Simulation summary

Calculations on a C atom (in C2H5Zn; bonded to 3 H and C) of the adsorbed product of the step ZnEt2 → ZnEt* + Et* on clean wurtzite ZnO(10-10) (at a coverage of 0.75/nm²) with r2SCAN+rVV10 (remark: the product may have lower forms) yield a smallest bonded C–H distance of 1.09 Å, a maximum bond distance r_max(C–H) of 1.10 Å, a bond length d(C-C) of 1.53 Å and a vertical distance above the highest heavy atom of the adsorbate-free surface of 2.5 Å. With r2SCAN+rVV10, we obtain for a C atom (in C4H12HfN2; bonded to 3 H and N; one of 4 alike) of the adsorbed product of the step Hf(NMe2)3* → Hf(NMe2)2* + NMe2* (earlier: Hf(NMe2)4 dissociates at its bond to NMe2) on bare a-InGaZnO4 (at a coverage of 0.86/nm²) (remark: one small patch, and a learned potential made the glass; the product may have lower forms) a smallest bonded C–H distance of 1.09 Å, a maximum bond distance r_max(C–H) of 1.10 Å, a bond length d(C-N) of 1.45 Å and a vertical distance above the highest heavy atom of the adsorbate-free surface of 3.0 Å. With r2SCAN+rVV10, we obtain for a C atom (in a molecule with no bond to the surface; bonded to 3 H and N; C-N 1.45 Å; one of 7 alike) of intact adsorbed Sn(NMe2)4 on TMS-functionalized α-cristobalite SiO2(101) with 2.4 O-TMS and 2.4 OH per nm² (at a coverage of 0.61/nm²) (remark: one of several forms of this termination; at best metastable, as a reacted form is lower) a smallest bonded C–H distance of 1.09 Å, a maximum bond distance r_max(C–H) of 1.10 Å and a vertical distance above the highest heavy atom of the adsorbate-free surface of 1.3 Å. With r2SCAN+rVV10, we obtain for a C atom (in CH3; bonded to 3 H, and to C of the surface) of reacted InMe3 (split into CH3In (on C and Si), CH3 (on Si) and CH3 (on C)) on bare (11-20) face of 4H-SiC (at a coverage of 0.93/nm²) (remark: other products may be lower) a smallest bonded C–H distance of 1.09 Å, a maximum bond distance r_max(C–H) of 1.10 Å, a C–C bond distance to the substrate surface of 1.54 Å and a vertical distance above the highest heavy atom of the adsorbate-free surface of 1.3 Å. With r2SCAN+rVV10, we obtain for a C atom (bonded to 3 H and Al; one of 2 alike) of intact adsorbed AlMe2Cl on amorphous Si3N4 with 4.3 F and 4.3 NH per nm² (coverage 0.86 per nm²) (remark: one small patch, and a learned potential made the glass; the surface is metastable, as it has a lower form) a smallest bonded C–H distance of 1.09 Å, a maximum bond distance r_max(C–H) of 1.10 Å, a bond length d(C-Al) of 1.95 Å and a vertical distance above the highest heavy atom of the adsorbate-free surface of 2.1 Å. With r2SCAN+rVV10, we obtain for a C atom (in C6H18N3Sn; bonded to 3 H and N; one of 6 alike) of the adsorbed product of the step O-H* + Sn(NMe2)4 → O-Sn(NMe2)3* + HNMe2 on hydroxyl-covered m-HfO2(-111) with terminal OH at 2.3/nm², bridging OH at 2.3/nm² and H2O at 2.3/nm² (at a coverage of 0.76/nm²) (remark: the product may have lower forms) a smallest bonded C–H distance of 1.09 Å, a maximum bond distance r_max(C–H) of 1.10 Å, a bond length d(C-N) of 1.44 Å and a vertical distance above the highest heavy atom of the adsorbate-free surface of 0.9 Å. Calculations on a C atom (bonded to 3 H and N; one of 4 alike) of intact adsorbed Zr(NEtMe)4 on adsorbate-free Mo(110) (at a coverage of 0.65/nm²) with r2SCAN+rVV10 yield a smallest bonded C–H distance of 1.09 Å, a maximum bond distance r_max(C–H) of 1.11 Å, a bond length d(C-N) of 1.47 Å and a vertical distance above the highest heavy atom of the adsorbate-free surface of 2.9 Å. With r2SCAN+rVV10, we obtain for a C atom (in C6H16HfN2; bonded to 2 H, N and C; one of 2 alike) of the adsorbed product of the step O-H* + O-Hf(NEtMe)3* → (O)2Hf(NEtMe)2* + HNEtMe (earlier: Hf(NEtMe)4 binds at O-H and loses NEtMe as HNEtMe) on hydroxylated (001) face of monoclinic-phase ZrO2 bearing 7.5 bridging OH groups per square nanometer (at a coverage of 0.93/nm²) (remark: the product may have lower forms) a smallest bonded C–H distance of 1.09 Å, a maximum bond distance r_max(C–H) of 1.10 Å, a bond length d(C-N) of 1.48 Å, a bond length d(C-C) of 1.53 Å and a vertical distance above the highest heavy atom of the adsorbate-free surface of 2.4 Å. Calculations on a C atom (bonded to 3 H and C) of intact adsorbed BuSH on uncovered, distorted (100) face of TaN in its cubic phase (at a coverage of 0.65/nm²) with r2SCAN+rVV10 (remark: the thin slab distorts; the surface is metastable, as it has a lower form) yield a smallest bonded C–H distance of 1.09 Å, a maximum bond distance r_max(C–H) of 1.10 Å, a bond length d(C-C) of 1.52 Å and a vertical distance above the highest heavy atom of the adsorbate-free surface of 3.1 Å. With r2SCAN+rVV10, we obtain for a C atom (bonded to 3 H and C; one of 3 alike) of intact adsorbed AlEt3 on (111) face of TiN with NH filling all positions of the missing next nitrogen layer (at a coverage of 1.08/nm²) (remark: an idealized termination) a smallest bonded C–H distance of 1.09 Å, a maximum bond distance r_max(C–H) of 1.10 Å, a bond length d(C-C) of 1.54 Å and a vertical distance above the highest heavy atom of the adsorbate-free surface of 3.2 Å.